First-principles data

Q: What does HSE06 hybrid DFT give for a Hᵢ center in cubic strontium titanate [Pm-3m]?
A: The H–O nearest-neighbour bond length for charge +1 is 0.96 Å.

Q: What does DD-RSH-CAM give for a H(O) center in ferroelectric lithium niobate?
A: The H–O nearest-neighbour bond length for charge +3 is 0.96 Å, the Δr(H) from the lattice site, q = +3 is 2.91 Å, the H–Nb nearest-neighbour bond length for charge +1 is 2.02 Å, the Δr(H) from the lattice site, q = +1 is 0.08 Å, the H–Nb nearest-neighbour bond length for charge 0 is 1.98 Å and the Δr(H) from the lattice site, q = 0 is 0.05 Å.